DFT results

With rev-vdW-DF2, we obtain for Ga-doped Pt(111) (one substitutional Ga in the topmost layer) (remark: this method missed its lab check on pure metals) a substitution energy E_sub with GaH3 gas minus 3/2 H2 as the Ga reservoir and solid Pt as the Pt reservoir of -3.31 eV and an energy change on moving the impurity to this site from an equivalent site 4.6 Å below the surface of -0.15 eV. Calculations on a single platinum atom substituted into the copper lattice 3.7 Å beneath the (110) face with RPBE on rescaled rev-vdW-DF2 geometries (remark: the same calculation in rev-vdW-DF2 missed its lab check on pure metals) yield an E_f(Pt_Cu) with respect to solid Pt and Cu of -0.63 eV. With RPBE on rescaled rev-vdW-DF2 geometries, we obtain for S in place of one Si atom in the top plane of the Ru/Si-terminated CsCl-type RuSi(110) surface (S relaxes off the site) (remark: the same calculation in rev-vdW-DF2 missed its lab check on pure metals) a substitutional formation energy E_f (μ_S from gaseous H2S minus H2, μ_Si from bulk solid Si) of 0.80 eV and an energy change on moving the impurity to this site from an equivalent site 4.2 Å below the surface of -1.76 eV. Calculations on Ge in place of one Ru atom 2.3 Å below the stepped Ru(10-15) surface with RPBE on rescaled rev-vdW-DF2 geometries (remark: the same calculation in rev-vdW-DF2 missed its lab check on pure metals) yield an E_f(Ge_Ru) with respect to solid Ge and Ru of -0.08 eV and an energy change on moving the impurity to this site from an equivalent site 3.9 Å below the surface of -0.29 eV. Calculations on Zn in place of one Mo atom in the top plane of the stepped Mo(321) surface with r2SCAN+rVV10 on rescaled rev-vdW-DF2 geometries (remark: the same calculation in rev-vdW-DF2 missed its lab check on pure metals) yield an E_f(Zn_Mo) with respect to solid Zn and Mo of -0.89 eV and an energy change on moving the impurity to this site from an equivalent site 4.0 Å below the surface of -1.43 eV. Calculations on Ru substituting for one Ti atom 0.6 Å beneath the Si/Ti-terminated (131) surface of C54 TiSi2 (axes a < b < c) with r2SCAN+rVV10 on rescaled rev-vdW-DF2 geometries (remark: the same calculation in rev-vdW-DF2 missed its lab check on pure metals) yield an E_f(Ru_Ti) with respect to solid Ru and Ti of -0.27 eV and an energy change on moving the impurity to this site from an equivalent site 4.6 Å below the surface of -0.58 eV. With RPBE on rescaled rev-vdW-DF2 geometries, we obtain for the Si-terminated PtSi(011) surface with one Si atom at 5.1 Å depth replaced by C (axes b < a < c, C relaxes off the site) (remark: the same calculation in rev-vdW-DF2 missed its lab check on pure metals) a substitutional defect formation energy (μ_C from gaseous CH4 minus 2 H2, μ_Si from bulk solid Si) of 5.02 eV. With r2SCAN+rVV10 on rescaled rev-vdW-DF2 geometries, we obtain for S in place of one Rh atom 4.3 Å below the Rh(111) surface (remark: the same calculation in rev-vdW-DF2 missed its lab check on pure metals; the slab may have a lower magnetic state) a substitutional formation energy E_f (μ_S from gaseous H2S minus H2, μ_Rh from bulk solid Rh) of 1.18 eV.